## glassy In2O3, nearest metal to an H on metal at an O vacancy holding two H (charge 0)
LAK on r²SCAN geometries results
remark: such values missed their lab check, which had only other elements; a learned potential made the glass; some sites aren't minima in HSE06; some sites include a lasting rearrangement of the glass
14-site mean of the magnitude of C_Q = eQV_zz/h for In-115 where the atom in question is In: 257 MHz
smallest absolute ¹¹⁵In quadrupole coupling constant C_Q among 14 sites where the atom is In: 137 MHz
¹¹⁵In C_Q magnitude (max. of 14 In sites): 458 MHz
¹¹⁵In NQCC (C_Q) magnitude scatter (1σ, N = 14 In sites): 83 MHz
size of the quadrupole coupling C_Q of ¹¹⁵In, mean over the 4 sites where it's bonded to 4 O and 1 H: 276 MHz
size of the quadrupole coupling C_Q of ¹¹⁵In, mean over the 6 sites where it's bonded to 5 O and 1 H: 265 MHz

## amorphous In-Ga oxide (In:Ga = 1:2), metal with a share of the trapped electrons at interstitial H (charge -1; with two electrons trapped on metals)
HSE06 on r²SCAN geometries results
remark: such values missed their lab check, which had only other elements; a learned potential made the glass; some sites may ionize in a larger cell; some sites aren't minima in HSE06; most sites include a lasting rearrangement of the glass; most sites are probably less stable than at charge +1
40-site mean of the magnitude of C_Q = eQV_zz/h for In-115 where the atom in question is In: 316 MHz
smallest absolute ¹¹⁵In quadrupole coupling constant C_Q among 40 sites where the atom is In: 116 MHz
¹¹⁵In C_Q magnitude (max. of 40 In sites): 502 MHz
¹¹⁵In NQCC (C_Q) magnitude scatter (1σ, N = 40 In sites): 92 MHz
mean magnitude of the ¹¹⁵In quadrupolar coupling constant C_Q over the 6 sites coordinated by 3 O: 374 MHz
mean magnitude of the ¹¹⁵In quadrupolar coupling constant C_Q over the 22 sites coordinated by 4 O: 323 MHz

## amorphous indium gallium zinc oxide with an atomic ratio of In:Ga:Zn = 3:1:1, nearest metal to an H on metal at an O vacancy holding two H (charge 0)
r2SCAN results
remark: such values missed their lab check, which had only other elements; a learned potential made the glass; some sites aren't minima in HSE06
6-site mean of the magnitude of C_Q = eQV_zz/h for In-115 where the atom in question is In: 249 MHz
smallest absolute ¹¹⁵In quadrupole coupling constant C_Q among 6 sites where the atom is In: 124 MHz
¹¹⁵In C_Q magnitude (max. of 6 In sites): 366 MHz
¹¹⁵In NQCC (C_Q) magnitude scatter (1σ, N = 6 In sites): 95 MHz